- MgRuGa [Pmmm]: vdW-DF-C09 isotropic aggregate V_S 2.965 km s⁻¹, Θ_D (elastic) 374.6 K
- ScGa3Al2 [P-3m1]: r2SCAN N(E) within ~0.2 eV of E_F 0.213 states/eV per atom, Drude plasma energy ħω_p along the c axis 3.213 eV, ρλ perpendicular to the c-axis 21.30 10⁻¹⁶ Ω m²
- Cd₂Sn₂P₃Sb [C2, #5], (010) in-plane biaxial strain of +4.5%: HISS cell volume per atom 28.1 Å3/atom
- Hf₂Rh [P3̄m1, #164]: PBEsol+DMFT largest persistent d-electron local moment in the paramagnet 0.029 Bohr magnetons, largest instantaneous d-shell magnetic moment 1.251 Bohr magnetons, quasiparticle mass enhancement factor m*/m_b 1.020
- Zr2RuVN4 [P3m1]: HSE06 N(E) within ~0.2 eV of E_F 0.487 states/eV per atom
- ordered Sn₀.₅Ge₂.₅N₄ [F4̄3m, #216]: BEEF-vdW cell volume per atom 10.9 Å3/atom
- RuNi₂Al₃ [P4/mmm, #123]: HSE06 incompressibility 186 GPa
- WCuAl [Imma, #74]: BEEF-vdW cell volume per atom 13.7 Å3/atom
- In₃AlAs₃Sb [Pmm2, #25], under 1 GPa: r2SCAN (remark: without LO-TO splitting) maximum zone-center phonon frequency (no LO-TO splitting) 343 cm⁻¹
- TaNb₂WP₄ [Pmm2, #25]: HSE06 formation energy -0.98 eV atom⁻¹
- BaZn₃Si [R3m, #160]: BEEF-vdW formation energy -0.08 eV atom⁻¹
- InAl₂NAs₂ [Immm, #71]: PBEsol incompressibility 97 GPa